When an O atom (bonded to 3 Ga; 2.83 Å from the defect) at an O vacancy (charge 0; the missing O was bonded to 3 Ga; nearest metals Ga at 1.4 Å, Ga at 1.7 Å, Ga at 2.5 Å, Ga at 3.3 Å and Ga at 3.4 Å) in Ga2O3 in the amorphous state is calculated with LAK on r2SCAN geometries (remark: such values missed their lab check; a learned potential made the glass), the ¹⁷O NMR quadrupolar coupling parameter C_Q is 6.29 MHz.
We ran HSE06 on r2SCAN geometries on an O atom (bonded to 1 In and 2 Ga; 3.91 Å from the defect) at interstitial H (charge +1; as a hydroxyl; nearest metals Ga at 2.3 Å, Ga at 2.6 Å, Ga at 2.8 Å, Ga at 2.8 Å and Ga at 2.8 Å) in amorphous In-Ga oxide (In:Ga = 1:5) (remark: such values missed their lab check; a learned potential made the glass) and found that its ¹⁷O NMR quadrupolar coupling parameter C_Q is 7.00 MHz.
When an O atom (bonded to 1 In, 1 Ga and 1 Zn; 3.91 Å from the defect) at interstitial H (charge -1; as a hydroxyl; nearest metals Ga at 2.5 Å, In at 2.6 Å, Zn at 2.6 Å, Zn at 3.0 Å and In at 3.1 Å) in a-In–Ga–Zn–O with cation ratio In:Ga:Zn = 3:2:1 is calculated with LAK on r2SCAN geometries (remark: such values missed their lab check; a learned potential made the glass; it may ionize in a larger cell; metals trap two of the electrons, and in HSE06 such forms are almost never as stable as charge +1; includes a lasting rearrangement of the glass), the ¹⁷O NMR quadrupolar coupling parameter C_Q is 4.84 MHz.
When an O atom (bonded to 3 Ga at 1.84 to 2.02 Å) in a-In–Ga–Zn–O with cation ratio In:Ga:Zn = 1:4:1 (defect-free, quenched sample 3) is calculated with HSE06 on r2SCAN geometries (remark: such values missed their lab check; a learned potential made the glass), the ¹⁷O NMR quadrupolar coupling parameter C_Q is 6.42 MHz.
When an O atom (bonded to 1 In, 1 Ga and 1 Zn; 2.32 Å from the defect) at interstitial H (charge -1; as H on metal; nearest metals Zn at 1.7 Å, Zn at 1.7 Å, Ga at 2.9 Å, Zn at 3.1 Å and Ga at 3.4 Å) in a-In–Ga–Zn–O with cation ratio In:Ga:Zn = 1:3:6 is calculated with r2SCAN (remark: such values missed their lab check; a learned potential made the glass; usually not the lowest form at this charge), the ¹⁷O NMR quadrupolar coupling parameter C_Q is 5.63 MHz and the η (EFG) is 0.60.
When an O atom (bonded to 1 In and 3 Zn; 3.26 Å from the defect) at an O vacancy with one H 2.1 Å away (charge -1; as H on metal; the missing O was bonded to 2 In and 2 Zn; the metals nearest to the vacant site are In at 1.4 Å, Zn at 2.2 Å, Zn at 2.6 Å, Zn at 2.7 Å and In at 2.7 Å) in a-In–Ga–Zn–O with cation ratio In:Ga:Zn = 5:1:6 is calculated with LAK on r2SCAN geometries (remark: such values missed their lab check; a learned potential made the glass; the structure isn't a minimum in HSE06; it may ionize in a larger cell; metals trap two of the electrons, and in HSE06 such forms are almost never as stable as charge +1), the ¹⁷O NMR quadrupolar coupling parameter C_Q is 2.85 MHz.
When an O atom (bonded to 3 Ga at 1.83 to 1.92 Å) in a-In–Ga–Zn–O with cation ratio In:Ga:Zn = 2:3:1 (defect-free, quenched sample 8) is calculated with HSE06 on r2SCAN geometries (remark: such values missed their lab check; a learned potential made the glass), the ¹⁷O NMR quadrupolar coupling parameter C_Q is 5.61 MHz.
We ran HSE06 on r2SCAN geometries on an O atom (bonded to 2 In and 2 Zn; 3.05 Å from the defect) at interstitial H (charge +1; as a hydroxyl; nearest metals In at 2.4 Å, Zn at 2.5 Å, Zn at 2.6 Å, In at 2.6 Å and In at 2.6 Å) in amorphous In-Ga-Zn oxide (In:Ga:Zn = 3:1:1) (remark: such values missed their lab check; a learned potential made the glass; the sign means little, as η is near 1) and found that its ¹⁷O NMR quadrupolar coupling parameter C_Q is -2.50 MHz.
We ran LAK on r2SCAN geometries on an O atom (bonded to 2 In and 2 Ga; 3.71 Å from the defect) at interstitial H (charge -1; as H on metal; nearest metals Zn at 1.6 Å, Zn at 1.8 Å, Zn at 2.9 Å, In at 3.3 Å and Ga at 3.5 Å) in amorphous In-Ga-Zn oxide (In:Ga:Zn = 1:2:1) (remark: such values missed their lab check; a learned potential made the glass; usually not the lowest form at this charge; includes a lasting rearrangement of the glass) and found that its ¹⁷O NMR quadrupolar coupling parameter C_Q is 2.69 MHz.
We ran r2SCAN on an O atom (bonded to 3 Ga; 3.73 Å from the defect) at an O vacancy holding two H (charge +2; as one H on metal and a hydroxyl; the missing O was bonded to 2 Ga and 1 Zn; nearest metals Zn at 1.7 Å, Ga at 1.8 Å, Ga at 3.1 Å, Ga at 3.3 Å and Ga at 3.3 Å) in amorphous Ga-Zn-O with Ga:Zn = 2:1 (remark: such values missed their lab check; a learned potential made the glass; includes a lasting rearrangement of the glass) and found that its ¹⁷O NMR quadrupolar coupling parameter C_Q is 4.25 MHz and its η (EFG) is 0.25.
We ran r2SCAN on an O atom (bonded to 4 Zn at 1.94 to 1.99 Å) in amorphous Ga-Zn-O with Ga:Zn = 1:1 (defect-free, quenched sample 7) (remark: such values missed their lab check; a learned potential made the glass) and found that its ¹⁷O NMR quadrupolar coupling parameter C_Q is 0.66 MHz and its η (EFG) is 0.79.
We ran r2SCAN on an O atom (bonded to 1 Ga and 3 Zn at 1.83 to 2.20 Å) in amorphous Ga-Zn-O with Ga:Zn = 1:5 (defect-free, quenched sample 3) (remark: such values missed their lab check; a learned potential made the glass) and found that its ¹⁷O NMR quadrupolar coupling parameter C_Q is 5.17 MHz and its η (EFG) is 0.21.
When an O atom (bonded to 2 In and 1 Zn; 2.76 Å from the defect) at interstitial H (charge -1; as a hydroxyl; nearest metals Zn at 2.5 Å, Zn at 2.5 Å, Zn at 2.7 Å, Ga at 2.8 Å and In at 3.1 Å) in a-In–Ga–Zn–O with cation ratio In:Ga:Zn = 1:1:2 is calculated with HSE06 on r2SCAN geometries (remark: such values missed their lab check; a learned potential made the glass; it may ionize in a larger cell; metals trap two of the electrons, and in HSE06 such forms are almost never as stable as charge +1; includes a lasting rearrangement of the glass), the ¹⁷O NMR quadrupolar coupling parameter C_Q is 4.28 MHz.
We ran LAK on r2SCAN geometries on an O atom (bonded to 2 In and 2 Zn; 3.47 Å from the defect) at an O vacancy holding one H (charge +1; as H on metal; the missing O was bonded to 2 In, 1 Ga and 1 Zn; nearest metals Ga at 1.7 Å, In at 2.2 Å, In at 2.5 Å, Zn at 2.5 Å and Ga at 3.2 Å) in a-In–Ga–Zn–O with cation ratio In:Ga:Zn = 2:1:3 (remark: such values missed their lab check; a learned potential made the glass) and found that its ¹⁷O NMR quadrupolar coupling parameter C_Q is -2.32 MHz.
When an O atom (bonded to 2 In and 2 Zn; 2.75 Å from the defect) at two interstitial H from a split H2 (charge 0; as one H on metal and a hydroxyl; the metals nearest to either H are Zn at 1.7 Å, Zn at 2.0 Å, In at 2.5 Å, In at 2.6 Å and In at 2.6 Å) in a-In–Ga–Zn–O with cation ratio In:Ga:Zn = 5:1:3 is calculated with r2SCAN (remark: such values missed their lab check; a learned potential made the glass), the ¹⁷O NMR quadrupolar coupling parameter C_Q is 2.69 MHz and the η (EFG) is 0.73.
We ran r2SCAN on an O atom (neighbours Zn at 1.93 Å (which has 4 O), In at 2.11 Å (6 O), In at 2.15 Å (5 O), In at 2.53 Å (4 O); 3.1 Å from the defect) at an O vacancy (charge 0; the missing O was bonded to 4 In; nearest metals In at 1.8 Å, In at 2.1 Å, In at 2.2 Å, In at 2.8 Å and In at 3.5 Å) in a-In–Ga–Zn–O with cation ratio In:Ga:Zn = 4:1:1 (remark: such values missed their lab check; a learned potential made the glass; includes a lasting rearrangement of the glass) and found that its ¹⁷O NMR quadrupolar coupling parameter C_Q is 3.08 MHz and its η (EFG) is 0.58.
We ran LAK on r2SCAN geometries on an O atom (bonded to 3 In; to 4 In without the defect; 3.11 Å from the defect) at interstitial H (charge +1; as a hydroxyl; nearest metals In at 2.7 Å, In at 2.7 Å, In at 2.9 Å, Zn at 3.1 Å and In at 3.1 Å) in a-In–Ga–Zn–O with cation ratio In:Ga:Zn = 10:1:1 (remark: such values missed their lab check; a learned potential made the glass) and found that its ¹⁷O NMR quadrupolar coupling parameter C_Q is 3.63 MHz.
We ran r2SCAN on an O atom (bonded to 3 Ga; 2.73 Å from the defect) (the lower in coupling of 2 such) at an O vacancy with one H 2.9 Å away (charge -1; as H on metal; the missing O was bonded to 3 Ga; the metals nearest to the vacant site are Ga at 1.5 Å, Ga at 1.6 Å, Ga at 2.1 Å, Ga at 3.1 Å and Ga at 3.5 Å) in amorphous Ga-Zn-O with Ga:Zn = 5:1 (remark: such values missed their lab check; a learned potential made the glass; metals trap two of the electrons) and found that its ¹⁷O NMR quadrupolar coupling parameter C_Q is 5.28 MHz and its η (EFG) is 0.75.
When an O atom (bonded to 3 In and 1 Ga; 3.99 Å from the defect) at an O vacancy (charge +2; the missing O was bonded to 3 In and 1 Ga; nearest metals In at 2.0 Å, In at 2.0 Å, Ga at 2.2 Å, In at 2.6 Å and Ga at 3.7 Å) in amorphous In-Ga-O with In:Ga = 3:1 is calculated with LAK on r2SCAN geometries (remark: such values missed their lab check; a learned potential made the glass), the ¹⁷O NMR quadrupolar coupling parameter C_Q is -2.35 MHz.
When an O atom (bonded to 3 In; 2.84 Å from the defect) at an O vacancy (charge 0; the missing O was bonded to 1 In and 3 Zn; nearest metals In at 1.7 Å, Zn at 1.8 Å, Zn at 2.1 Å, Zn at 2.5 Å and In at 3.3 Å) in amorphous In-Zn oxide (In:Zn = 1:3) is calculated with HSE06 on r2SCAN geometries (remark: such values missed their lab check; a learned potential made the glass; it may ionize in a larger cell), the ¹⁷O NMR quadrupolar coupling parameter C_Q is 4.53 MHz.
We ran HSE06 on r2SCAN geometries on an O atom (bonded to 3 Ga; 3.20 Å from the defect) at interstitial H (charge -1; as a hydroxyl; nearest metals Ga at 2.4 Å, Ga at 2.7 Å, Ga at 2.7 Å, Zn at 2.7 Å and Zn at 2.7 Å) in a-In–Ga–Zn–O with cation ratio In:Ga:Zn = 1:3:2 (remark: such values missed their lab check; a learned potential made the glass; metals trap two of the electrons, and in HSE06 such forms are almost never as stable as charge +1; includes a lasting rearrangement of the glass) and found that its ¹⁷O NMR quadrupolar coupling parameter C_Q is 5.67 MHz.
We ran r2SCAN on an O atom (bonded to 4 Zn at 1.91 to 2.14 Å) in amorphous In-Zn-O with In:Zn = 1:5 (defect-free, quenched sample 5) (remark: such values missed their lab check; a learned potential made the glass) and found that its ¹⁷O NMR quadrupolar coupling parameter C_Q is 2.86 MHz and its η (EFG) is 0.67.
When an O atom (bonded to 1 In and 3 Zn; 2.80 Å from the defect) at an O vacancy holding one H (charge -1; as H on metal; the missing O was bonded to 3 In and 1 Zn; nearest metals In at 1.7 Å, Zn at 1.7 Å, In at 2.1 Å, In at 2.5 Å and Ga at 3.6 Å) in InGaZnO4 in the amorphous state is calculated with r2SCAN (remark: such values missed their lab check; a learned potential made the glass; it may ionize in a larger cell; metals trap two of the electrons, and in HSE06 such forms are almost never as stable as charge +1), the ¹⁷O NMR quadrupolar coupling parameter C_Q is 3.11 MHz and the η (EFG) is 0.64.
When an O atom (bonded to 2 Ga and 2 Zn; 2.88 Å from the defect) at an O vacancy holding one H (charge +1; as H on metal; the missing O was bonded to 1 In, 1 Ga and 1 Zn; nearest metals Ga at 1.9 Å, Zn at 2.2 Å, Zn at 2.7 Å, In at 3.0 Å and Ga at 3.7 Å) in a-In–Ga–Zn–O with cation ratio In:Ga:Zn = 2:1:2 is calculated with r2SCAN (remark: such values missed their lab check; a learned potential made the glass), the ¹⁷O NMR quadrupolar coupling parameter C_Q is -3.53 MHz and the η (EFG) is 0.46.